an O vacancy in a stack of monoclinic HfO2(010) between TiN(001) electrodes, 4.4 Å from the electrode's outer plane at interface 2, in the monoclinic HfO2, at a site bonded to 4 Hf, 9.4×10¹³ per cm²; HSE06 hybrid DFT (remark: one site in one model; not checked against measurements); E_f(EF,electrode) relative to molecular O₂ 6.01 eV; scavenging energy to move this site's O into the electrode (negative if favourable), on an inner site of the electrode's N, which is pushed towards the interface or into it 6.37 eV; energy cost of moving oxygen from this site into an existing nitrogen vacancy in the electrode (negative when favourable) 2.00 eV; energy change on moving this site's O atom to the closer interface (negative if energetically favorable) 0.21 eV
N_O defect in a-In-Ga-Zn-O with a cation ratio of In:Ga:Zn = 3:2:1, charge -1, as a nitride ion, with N bonded to Ga at 1.90 Å, Zn at 1.95 Å, In at 2.19 Å, In at 2.26 Å; r2SCAN meta-GGA (remark: a learned potential made the glass); maximum harmonic wavenumber ν̃_max of the defect atoms, host held fixed 637 cm-1; Bader charge of that N -1.55 e